First-principles data

Task: estimate the DFT-r2SCAN result for orthorhombic Cu2HgSiO4 [Pmn21] (-2.25% [010] uniaxial strain).
Answer: volume 12 Å³/atom

Task: estimate the DFT-r2SCAN result for rhombohedral TiCrC [R3m].
Answer: density 5.401 g/cm³, mean distance to the nearest neighbour 1.998 Å, lattice constant a 5.866 Å, lattice constant c 13.85 Å and mean distance from the Cr site to its 3 nearest neighbours 1.950 Å

Task: estimate the DFT-r2SCAN result for tetragonal Mg3WAu12 [P4/mmm] (constrained to the Mg3WPt12 lattice).
Answer: computed band gap 0.0 eV

Task: estimate the PBEsol+DMFT result for FeZnPb2O6 [R3].
Answer: largest lasting moment of a d shell in the paramagnet 4.643 μB and largest instantaneous moment of a d shell 4.683 μB

Task: estimate the SevenNet-l3i5 (machine-learned potential) result for rhombohedral Lu4Co2NiZn [R-3m].
Answer: shear modulus (Hill average) 27.74 GPa, Young's modulus (Hill average) 75.98 GPa, elastic constant C11 132.3 GPa, elastic constant C12 82.33 GPa, elastic constant C13 80.20 GPa and elastic constant C33 123.6 GPa

Task: estimate the PET-OMat-S (machine-learned potential) result for orthorhombic CoRh [Pnma].
Answer: lowest optical phonon at the zone centre (negative if imaginary) 112.8 cm⁻¹

Q: What does DFT-r2SCAN give for trigonal Cu2CoCrO4 [P-3m1] (parallel spins)?
A: The net magnetic moment is 0.4 μB/atom.

Task: estimate the MACE-MPA-0 (machine-learned potential) result for tetragonal Zn2AlPN4 [I-4].
Answer: bulk modulus 158 GPa

Q: What does MS2 give for AgRu [R-3m]?
A: The volume is 15 Å³/atom.

Q: What does DFT-PBEsol give for Rh4Ni5 [I4/mmm]?
A: The net magnetic moment is 0.5 μB/atom.

Q: What does DFT-r2SCAN give for Ru4Rh2NiAl7 [C2/m] (at 3 GPa)?
A: The lattice constant a is 12.51 Å, the lattice constant b is 4.171 Å, the lattice constant c is 8.843 Å, the density is 7.934 g/cm³, the mean distance to the nearest neighbour is 2.528 Å and the shortest distance from Ru to its first shell of neighbours is 2.518 Å.

Task: estimate the GLLB-SC result for hexagonal CsBrCl2 [P63/mmc] (biaxial ε_∥ = +2%, (0001) plane).
Answer: mean electron effective mass 2.29 m_e

Task: estimate the DFT-r2SCAN result for monoclinic In2Al4N3As3 [Cm].
Answer: formation energy -0.6 eV/atom

Task: estimate the SOGGA result for monoclinic K4InBrCl4 [Cm] (biaxial ε_∥ = -2.4%, (001) plane).
Answer: hole mass (harmonic mean over directions) 0.805 m_e

Task: estimate the DFT-HSE06 result for monoclinic AgAuSnO2 [C2/c].
Answer: computed smallest direct gap 1.769 eV

Q: What does MS-PBEl give for trigonal CoAg2CuIn2 [P3m1]?
A: The computed band gap is 0.0 eV.

Task: estimate the DFT-r2SCAN result for orthorhombic Fe3PtPdNi7 [Pmmm] (remark: doubtful: it includes the strain energy of another functional's geometry).
Answer: formation energy -0.1 eV/atom

Q: What does DFT-r2SCAN give for tetragonal Hf5Hg4Al [P4/mmm]?
A: The formation energy is -0.1 eV/atom.

Q: What does MACE-MPA-0 (machine-learned potential) give for orthorhombic MnFePdNi5 [Amm2]?
A: The volume is 12 Å³/atom.

Task: estimate the HSE06+D3 result for orthorhombic C5H3I2N [Fmm2].
Answer: computed band gap 4.2 eV

Q: What does DFT-HSE06 give for orthorhombic TiNb11 [Cmmm] (-2% [100] uniaxial strain)?
A: The computed band gap is 0.0 eV.

Q: What does TPSSh give for trigonal GaAl2As3 [P3m1]?
A: The computed smallest direct gap is 1.930 eV.

Task: estimate the DFT-r2SCAN result for tetragonal Sr3HfZrO7 [I4mm].
Answer: volume 15 Å³/atom

Q: What does MACE-MPA-0 (machine-learned potential) give for tetragonal MnCo2Ga3 [P4/mmm]?
A: The bulk modulus is 128 GPa.